First-principles data

1. gas-phase dissociation InH(OH)2⁺ (rearranged) → InH(OH) + OH⁺: ωB97M-V//ωB97X-D3(BJ) (remark: not checked against measurements) dissociation energy (T = 0 K) 9.27 eV
2. splitting of adsorbed CO into adsorbed carbon and oxygen atoms on the rhodium (111) surface already carrying 4.0 carbon atoms per square nanometer, 1.01 nm² cell: rev-vdW-DF2 (remark: the layer rearranges into a higher form than its reference, and a lower one may exist) d(C–O) at the transition state for the bond being cleaved 1.92 Å, imaginary frequency of the transition state (magnitude, rigid slab) 427 1/cm, net QTAIM charge on the adsorbate in the transition state -0.82 e, ZPE correction to Ea,fwd -0.08 eV
3. gaseous Si(NMe2)3, name: tris(dimethylamido)silicon: ωB97M-V//ωB97X-D3(BJ) contribution of silicon 3p atomic orbitals to the molecular orbital holding the excess electron in the relaxed anion 45 %, contribution of silicon 3s atomic orbitals to the molecular orbital holding the excess electron in the relaxed anion 21 %, contribution of nitrogen 2p atomic orbitals to the molecular orbital holding the excess electron in the relaxed anion 20 %, contribution of hydrogen 1s atomic orbitals to the molecular orbital holding the excess electron in the relaxed anion 5 %, contribution of carbon 2p atomic orbitals to the molecular orbital holding the excess electron in the relaxed anion 4 %, rms radius of the added electron's orbital at the anion equilibrium geometry 2.0 Å
4. amorphous HfO2 between TiN(001) electrodes with 5.2 more O per nm², added O atom (bonded to 5 Ti at 2.08 to 2.20 Å; 2.3 Å into the electrode from the electrode's outer plane) at interstitial O (2.3 Å into the electrode from the electrode's outer plane) in a stack: r2SCAN ΔSCF (remark: atoms' shifts narrowly missed their lab check; one small model of the interface; the stack has a lower, rebuilt form; includes a wider rearrangement of the stack) EB(O 1s) relative to EF, calibrated to one measured peak 530.90 eV
5. gas-phase reaction SnMe3(NMe2) → SnHMe3 + MeN=CH2: PBE0-D3(BJ) magnitude of the imaginary frequency at the transition state 842 1/cm, r‡(C···H), breaking 1.438 Å, r‡(Sn···N), breaking 2.497 Å, r‡(Sn···H), forming 1.957 Å
6. bare Cu(100), etch step HCl(g) → Cl (on 4 Cu) + H (on 2 Cu) (HCl breaking its H-Cl bond), 1.01 nm² cell: RPBE//r2SCAN+rVV10 (remark: not checked against measurements; a lower path may exist) Ea from the adsorbed state 0.20 eV, transition-state energy relative to the separated reactants 0.36 eV, transition-state energy relative to the final state, ETS − EFS 1.15 eV, overall barrier height, max(Ej − Ei) for state j after state i 0.36 eV
7. insertion MoO2Cl2(g) + SiCl2(g) → MoO2(SiCl3)Cl(g): PBE0-D3(BJ)//ωB97X-D3(BJ) (remark: the same calculation in ωB97M-V missed its lab check on transition metals' reaction enthalpies; a species has a lower, rearranged form) ΔH_rxn at 298 K -128.2 kJ/mol
8. GeCl2⁺ + CO + 2e⁻ channel in electron ionization of gas-phase GeCl2(CO): r2SCAN-D4//ωB97X-D3(BJ) (remark: not checked against measurements) 0 K thermochemical threshold energy 10.13 eV
9. Ru (P63/mmc, No. 194), Ti diffusion by exchange with a vacancy, on Ru's site, paired with a vacancy of Ru: RPBE on r2SCAN geometries (remark: not checked against measurements) activation energy for migration in three dimensions 2.11 eV, highest saddle-point energy for solute jumps, relative to the most stable solute–vacancy pair 0.65 eV, vacancy–solute binding energy, positive for attraction 0.10 eV
10. indium gallium zinc oxide InGaZnO4 (P2/m, No. 10), In monovacancy (V_In), with its cations ordered, in its lowest form at each charge: HSE06 (remark: a doubtful state; not checked against measurements) V_rel (q = 0) 8.1 Å^3
11. gas-phase reaction SiH3(SiMe3) → SiH2 + SiHMe3: transition-state theory on CCSD(T)//ωB97M-V (remark: not checked against measurements; the saddle lies below the separated products) log10 of the high-pressure-limit rate constant in s⁻¹ at 200 °C -6.5, log10 of the high-pressure-limit rate constant in s⁻¹ at 300 °C -2.3, log10 of the high-pressure-limit rate constant in s⁻¹ at 400 °C 0.5
12. Si(110), with one H on each top Si atom, after replacing 4.8 H per nm² by Br, 1.25 nm² cell: RPBE//r2SCAN+rVV10 (remark: r2SCAN+rVV10 missed its lab check on level shifts) vacuum level shift relative to the unmodified surface, referenced to the electrostatic potential deep in the slab 0.65 eV
13. hydroxyl-covered monoclinic HfO2(-111) with OH densities of 2.3 nm⁻² (terminal) and 2.3 nm⁻² (bridging), surface Hf atom (bonded to 6 O, and to N of the adsorbate; 1.5 Å below the adsorbate-free surface's top heavy atom) beside intact adsorbed ZrCp(NMe2)3, coverage 0.76 per nm²: r2SCAN on r2SCAN+rVV10 geometries ground-state Bader charge of Hf 2.66 e, Hf Bader charge (core-hole state, incl. hole charge) 2.78 e
14. the gas-phase reaction GaMe3(PMe3) → GaMe3 + PMe3: a collision-limit estimate on CCSD(T)//PBE0-D3(BJ) (remark: not checked against measurements) maximum possible log10 k∞ at 200 °C, k∞ in s⁻¹ 10.0, maximum possible log10 k∞ at 300 °C, k∞ in s⁻¹ 11.3, maximum possible log10 k∞ at 400 °C, k∞ in s⁻¹ 12.3
15. gaseous SiCl(OiPr)3: PBE0-D3(BJ) molecular dipole 0.22 D, orbital energy of the HOMO -8.32 eV, computed E_LUMO − E_HOMO 8.11 eV, E_ZPE 787.4 kJ/mol, standard absolute molar entropy, 298 K 584 J/(mol K), harmonic vibrational frequency of the most intense IR band 1099 1/cm
16. platinum nickel germanide Pt2NiGe (Fmmm, No. 69), r2SCAN structure, axes a < b < c: r²SCAN vF (Fermi-surface average) 2.85 ×10⁵ m/s